DFT results

Formula	Space group	Case	Functional	Result
triclinic FrBrCl3	P1	I substitutional on Cl (site 5 of 6), 1 of 18 replaced	r2SCAN	a-axis lattice constant 5.712 Å; cell parameter along the b axis 7.449 Å; c-axis length 9.535 Å; mean distance between the dopant and its 2 nearest neighbours 2.808 Å; lattice volume change on a per-atom basis 2.250 %
tetragonal MoNi2Zn	P4/mmm	-	r2SCAN	a-axis lattice constant 2.631 Å; c-axis length 7.066 Å; mass per unit volume 9.463 g/cm³; average nearest-neighbor distance ⟨dNN⟩ 2.535 Å; shortest interatomic distance 2.504 Å
orthorhombic ZrNiBi	Cmcm	-	r²SCAN+D3(BJ)	a-axis lattice constant 3.277 Å; cell parameter along the b axis 19.91 Å; c-axis length 4.008 Å; mass per unit volume 9.116 g/cm³; average nearest-neighbor distance ⟨dNN⟩ 2.611 Å; average interlayer distance d 9.954 Å
rhombohedral ScInSe2	R3m	Br substitutional on Se (site 2 of 2), 1 of 14 replaced	r2SCAN	a-axis lattice constant 3.863 Å; c-axis length 24.82 Å; mean distance between the dopant and its 3 nearest neighbours 2.814 Å
thortveitite-type Sc2Ge2O7	-	Cd substitutional on Sc, 1 of 6 replaced	r2SCAN	a-axis lattice constant 6.622 Å; cell parameter along the b axis 8.752 Å; c-axis length 4.919 Å; mean distance between the dopant and its 6 nearest neighbours 2.363 Å; lattice volume change on a per-atom basis 1.317 %
cubic Fr2CoF6	Fm-3m	Cs substitutional on Fr, 25% Cs doping	r2SCAN	a-axis lattice constant 9.040 Å; mean distance between the dopant and its 12 nearest neighbours 3.213 Å; lattice volume change on a per-atom basis -1.503 %
monoclinic InWO4F	C2/m	P substitutional on O (site 1 of 3), 1 of 16 replaced	HSE06	a-axis lattice constant 9.146 Å; cell parameter along the b axis 7.167 Å; c-axis length 9.160 Å; average distance from the dopant site to its nearest neighbor 2.358 Å; lattice volume change on a per-atom basis 1.917 %
orthorhombic Ta2RuCo5	Cmmm	Pd substitutional on Ru, 1 of 4 replaced	r2SCAN	a-axis lattice constant 7.322 Å; cell parameter along the b axis 7.305 Å; c-axis length 3.654 Å; mean distance between the dopant and its 12 nearest neighbours 2.615 Å; lattice volume change on a per-atom basis 0.180 %
orthorhombic Mn3AlB4	Pmmm	Ga substitutional on B (8-fold site), 1 of 16 replaced	PBEsol	a-axis lattice constant 2.812 Å; cell parameter along the b axis 2.992 Å; c-axis length 8.172 Å; mean distance between the dopant and its 2 nearest neighbours 1.969 Å; lattice volume change on a per-atom basis 4.152 %
rhombohedral BaBiO3	-	Ag substitutional on Bi (site 2 of 2), 1 of 6 replaced	r2SCAN	a-axis lattice constant 6.103 Å; c-axis length 14.96 Å; mean distance between the dopant and its 6 nearest neighbours 2.273 Å; lattice volume change on a per-atom basis -2.938 %
orthorhombic Ni4Zn3Ge	Fmmm	-	r2SCAN	a-axis lattice constant 5.436 Å; cell parameter along the b axis 5.438 Å; c-axis length 12.72 Å; mass per unit volume 8.899 g/cm³; average nearest-neighbor distance ⟨dNN⟩ 2.476 Å; average nearest-neighbor distance around Zn (CN = 12) 2.575 Å
monoclinic Sn2Si5	C2/m	-	r2SCAN	a-axis lattice constant 17.72 Å; cell parameter along the b axis 4.072 Å; c-axis length 9.990 Å